## a-SiO$_{2}$ with 4.1 OH/nm², etch step (*O)2SiF(OH) + HCl(g) → (*O)SiClF(OH) + *OH (HCl breaking the Si-O back bond), initial bond lengths at one Si site: Si–F 1.59 Å, Si–O 1.59, 1.61, 1.63 Å, cell area 1.45 nm²
r²SCAN+rVV10 results
remark: not checked against measurements; one patch of a glass that a learned potential made; one site of one small amorphous model; the reference surface relaxed to a lower form; the surface is metastable, as it has a lower form
E$_{ads}$ before reaction (negative = bound): -0.51 eV
energy of the product relative to the separated reactants: 0.31 eV
minimum ΔE$_{rxn}$ over the sites sampled (separated reactants → product): -0.13 eV

## 2×1-reconstructed Ge(001), otherwise H-terminated, reaction Si3H8(g) → Si2H5* + SiH3* (dissociative adsorption) at the two atoms of one dimer (bare Ge and bare Ge), 2.56 nm² supercell
RPBE//r²SCAN+rVV10 results
remark: not checked against measurements
E$_{ads}$ before reaction (negative = bound): 0.17 eV
best-site reaction energy, separated reactants to product (best of the sites found): -1.04 eV

## mono-F-terminated Si(100)-(2×1) (one F bonded to each dimer atom), etch step (*Si)2(*SiF)SiF + HF(g) → (*Si)(*SiF)SiF2 + *SiH (HF breaking the Si-Si back bond), 1.18 nm² supercell
ωB97M-V//r²SCAN+rVV10 with a CCSD(T) cluster correction results
remark: not checked against measurements
E$_{ads}$ before reaction (negative = bound): -0.37 eV
energy of the product relative to the separated reactants: -0.73 eV

## SiC (4H polytype, (000-1) face, H-covered), reaction SiH4(g) + H* → SiH3* + H2(g) (exchange with a surface group; the molecule's Si atom gives one of its own H atoms to the leaving group, and takes the surface's) at a surface C atom, cell area 0.98 nm²
r²SCAN+rVV10 results
remark: not checked against measurements
adsorption energy E$_{ads}$ of the reactant (negative = exothermic): -0.16 eV
energy of the separated products relative to the separated reactants: -0.20 eV
ΔE (separated reactants → adsorbed products, before desorption): -0.23 eV
energy of desorption of the volatile reaction product: 0.04 eV

## 2×1-reconstructed Si(001), otherwise H-terminated, reaction AsH3(g) → AsH2* + H* (dissociative adsorption) at the two atoms of one dimer (bare Ge and bare Ge), 2.36 nm² supercell
ωB97M-V//r²SCAN+rVV10 with a CCSD(T) cluster correction results
remark: not checked against measurements
E$_{ads}$ before reaction (negative = bound): -0.77 eV
E(product) − E(separated reactants): -2.11 eV

## hydroxylated wurtzite ZnO(0001) with 5.6 bridging OH/nm², reaction O-H* + HfCl4 → O-HfCl3* + HCl (first ligand exchange), 1.08 nm² supercell
ωB97M-V//r²SCAN+rVV10 results
remark: not checked against measurements; a more strongly bound state lies off this path; the polar slab has an unscreened field
E$_{ads}$ before reaction (negative = bound): -3.76 eV

## β-Si3N4(0001) with 6.0 NH2 and 6.0 NH per nm², reaction N-H* + SiH(NMe2)3 → N-Si(NMe2)3* + H2 (first ligand exchange), 1.50 nm² cell
rev-vdW-DF2//r²SCAN+rVV10 results
remark: not checked against measurements
E$_{ads}$ before reaction (negative = bound): -0.53 eV
overall reaction energy, from separated reactants to separated products: -0.57 eV
reaction energy ΔE, separated reactants → adsorbed products (before desorption): 0.00 eV

## bare monoclinic HfO2(001), etch step CHF3(g) → CHF2 (on 1 Hf and 1 O) + F (on 2 Hf) (CHF3 breaking its C-F bond), 1.06 nm² cell
ωB97M-V//r²SCAN+rVV10 results
remark: not checked against measurements; the surface is metastable, as it has a lower form
E$_{ads}$ before reaction (negative = bound): -0.67 eV
energy of the product relative to the separated reactants: -3.29 eV

## hydrogen-covered GaN(000-1), reaction H(g) + H* → H2(g) (abstraction by a radical) at a surface N atom, θ_H = 0.75 ML, cell area 1.05 nm²
r²SCAN+rVV10 results
remark: not checked against measurements
E$_{ads}$ before reaction (negative = bound): -0.09 eV
overall reaction energy, from separated reactants to separated products: 0.05 eV
reaction energy ΔE, separated reactants → adsorbed products (before desorption): -0.02 eV
desorption energy of the volatile product: 0.07 eV